Simulation summary

| Crystal | Space group | System | Theory | Remark | Result |
|---|---|---|---|---|---|
| amorphous In-Ga-Zn-O (In:Ga:Zn = 1:4:1) | - | O atom (bonded to 2 In and 2 Ga; 3.34 Å from the defect) at interstitial H (charge +1; as a hydroxyl; nearest metals Ga at 2.5 Å, Ga at 2.5 Å, Ga at 2.7 Å, Ga at 2.7 Å and Ga at 2.8 Å) | HSE06 on r2SCAN geometries | such values missed their lab check; a learned potential made the glass; the sign means little, as η is near 1 | quadrupole coupling C_Q of ¹⁷O 2.11 MHz |
| TaN | P-6m2 | WC structure, uniaxial tensile stress along [0001] superimposed on a constant 2 GPa hydrostatic tension, stress and strain measured from the hydrostatically prestressed state | r2SCAN | - | volume change (at 1% tensile strain) 0.7 %; volume change (at 2.5% tensile strain) 1.7 %; volume change (at 5% tensile strain) 3.5 %; volume change (at 7.5% tensile strain) 5.4 %; volume change (at 10% tensile strain) 7.3 %; volume change (at 12.5% tensile strain) 9.4 % |